Simulation summary

1. K2NaCuF6 in Fm-3m: GGA-PBEsol (remark: not the ground state; doubtful: a reported test of magnetic order or of stability may not show what is said of it) net magnetization 0.20 Bohr magnetons per atom
2. Cd2 Cu1 Mg1 O4 in #65: TPSS net magnetization 0.13 Bohr magnetons per atom